Calculated properties

HISS run on one added water molecule (whole or as two hydroxyls) in amorphous Ga-Zn oxide (Ga:Zn = 5:1), at a site beside a void where it rests at charge 0 as a whole molecule, with O bonded to Ga at 2.14 Å (remark: a learned potential made the glass; not checked against measurements, and a related check on crystals missed; one site in one model) finished: E(2 OH) − E(intact molecule) = -0.12 eV
HISS run on water interstitial (H2O or 2 OH) in amorphous In-Ga-Zn oxide of atomic ratio In:Ga:Zn = 1:1:4, averaged over sites neighbouring voids (remark: a learned potential made the glass; not checked against measurements, and a related check on crystals missed) finished: E(2 OH) − E(intact molecule) = -0.71 eV